DFT results

CoNi2Si6 (Immm)
functional: DFT (PBEsol)
V/N: 12.7 Å^3/atom

monoclinic AgGaSeTe (Cm), on the lattice of InGaSeTe
functional: rev-vdW-DF2
mean nearest-neighbour distance: 2.639 Å
average distance from the Ag site to its 4 nearest neighbors: 2.799 Å